Calculated properties

r²SCAN+rVV10 predicts that a bilayer of MoSSe (S-Mo-Se from the bottom) on MoSSe (Se-Mo-S from the bottom) with its upper layer shifted 5/12 of the cell's long diagonal from AbA AbA stacking (under a vertical pressure of 8 GPa, sites lettered from the bottom, anions in capitals, AbA BcB is at 1/3) (remark: not checked against measurements) has an energy (enthalpy) difference with respect to the AbA BcB configuration of 31.79 meV per unit cell, a vertical distance between the nearest atomic planes of adjacent layers of 2.608 Å and a dipole potential step (upper vacuum relative to lower vacuum) of -104.0 mV.